DFT results

Ti3Pd2Al2 in R-3m, neutral C interstitial, 28-atom cell / DFT (PBEsol) / density of states within about 0.4 eV of the Fermi energy 0.853 states/eV per atom / spin polarization around the Fermi energy 1.82 % / total magnetic moment per cell 7.773 Bohr magnetons / maximum local spin moment 0.735 Bohr magnetons
Mn2RhVSe8 in #2 / r2SCAN+rVV10 / density of states within about 0.4 eV of the Fermi energy 0.437 states/eV per atom / spin polarization around the Fermi energy 46.89 % / maximum local spin moment 3.304 Bohr magnetons
AlHf3N2 in #194, Zn_Al, 1/8 substitution / r2SCAN+SOC / density of states within about 0.4 eV of the Fermi energy 0.373 states/eV per atom
Zr3Se2 in #139, C_Se, doped with 10% carbon / r2SCAN+SOC / density of states within about 0.4 eV of the Fermi energy 0.503 states/eV per atom
Fe5CoGe6 in P2/m, neutral Ge vacancy (next to 2 Co and 4 Fe), 24-atom cell / HSE06 hybrid DFT / density of states within about 0.4 eV of the Fermi energy 0.324 states/eV per atom / spin polarization around the Fermi energy 2.41 % / total magnetic moment per cell 28.94 Bohr magnetons / maximum local spin moment 2.920 Bohr magnetons
MgY2AlN in P4/mmm / DFT (PBEsol) / density of states within about 0.4 eV of the Fermi energy 0.253 states/eV per atom
MoNb2Zr3N6 in #187 / DFT (PBEsol) / density of states within about 0.4 eV of the Fermi energy 0.435 states/eV per atom
delta-Pd2Al3 in P-3m1, Zr substituting for Al (6-fold site), 5.56% Zr / MVS / density of states within about 0.4 eV of the Fermi energy 0.276 states/eV per atom
GaPt2SrGe in #129, neutral v_Sr, simulation box of 30 atoms / DFT (PBEsol) / density of states within about 0.4 eV of the Fermi energy 0.557 states/eV per atom
Mg6LaIn2 in P4/mmm / rMS-RPBEl / density of states within about 0.4 eV of the Fermi energy 0.408 states/eV per atom
Rh8ZrSb2 in #71 / DFT (PBEsol) / density of states within about 0.4 eV of the Fermi energy 0.801 states/eV per atom
Cu4AuLa in #216, neutral Au_Cu, simulation box of 24 atoms / WC / density of states within about 0.4 eV of the Fermi energy 0.439 states/eV per atom
SnZnY in #194, As_Sn, 1/12 substitution / DFT-LDA / density of states within about 0.4 eV of the Fermi energy 0.250 states/eV per atom
W4NbZr in #216, Hf_Zr, 1/4 substitution / DFT (PBEsol) / density of states within about 0.4 eV of the Fermi energy 0.610 states/eV per atom
MgIn8Bi6 in R-3 / r2SCAN meta-GGA / density of states within about 0.4 eV of the Fermi energy 0.381 states/eV per atom
YNb2Al4 in I4/mmm, Ta substituting for Nb, 1 in 8 / HSE06 hybrid DFT / density of states within about 0.4 eV of the Fermi energy 0.383 states/eV per atom
GaCuMg4 in #97, In_Mg, 1/16 substitution / HSE06 hybrid DFT / density of states within about 0.4 eV of the Fermi energy 0.325 states/eV per atom
TiCu2Te3, I_Te (next to 3 Cu and 2 Ti) in a sheet, doped with 5.56% iodine / HSE06 hybrid DFT / density of states within about 0.4 eV of the Fermi energy 0.272 states/eV per atom
GaZr2Sb3 in #115, neutral Zr_Sb (9-fold site), simulation box of 24 atoms / DFT-LDA / density of states within about 0.4 eV of the Fermi energy 0.561 states/eV per atom
Ni2Nb in #194 / HSE06 hybrid DFT / density of states within about 0.4 eV of the Fermi energy 0.981 states/eV per atom
Nb5BGe3 in #193 / r2SCAN+D3(BJ)-ATM+SOC / density of states within about 0.4 eV of the Fermi energy 0.453 states/eV per atom
AlPt2Co in #123, neutral Al_Pt, simulation box of 32 atoms / DFT-LDA / density of states within about 0.4 eV of the Fermi energy 1.080 states/eV per atom / spin polarization around the Fermi energy -49.78 % / total magnetic moment per cell 10.09 Bohr magnetons / maximum local spin moment 1.076 Bohr magnetons
L12 AuAg3 in Pm-3m / HSE06 hybrid DFT / density of states within about 0.4 eV of the Fermi energy 0.244 states/eV per atom
Pd3Pt2 in #139 / HSE12s / density of states within about 0.4 eV of the Fermi energy 1.173 states/eV per atom